compound & symmetry & case & functional & remark & computed minimum direct band gap [eV] \\
\hline
Zn$_{2}$Ga$_{2}$O$_{5}$ & P6$_{3}$/mmc & on the lattice of Zn2In2O5 & r2SCAN & - & 0.951 \\
InLiH$_{2}$F$_{2}$ & R3m & at 8 GPa & LDA & - & 2.613 \\
Cd$_{2}$Zn$_{2}$PbGeO$_{8}$ & Pmm2 & +4.5% shear strain between [100] and [010] & PBE+D3 & doubtful: the gap is so narrow that the bands may be crossed or inverted & 0.072 \\
ZrHfSe$_{4}$ & P-4m2 & - & PBE & - & 0.366 \\